Calculated properties

bare θ-TaN(0001), ending in Ta, Mo atom (in F4Mo; bonded to 4 F, and to Ta of the surface) of reacted MoF6 (split into F4Mo (on Ta) and 2 × F (on Ta)), areal coverage of 1.12 per square nanometer
functional: r2SCAN on r2SCAN+rVV10 geometries
remark: the surface is metastable, as it has a lower form; other products may be lower
Bader effective charge of molybdenum in the ground state: 1.43 e
net Bader charge of the core-ionized molybdenum atom, core-hole charge included: 1.11 e
adsorbate Bader electron gain in the core-hole state (overstates charge transfer): 1.20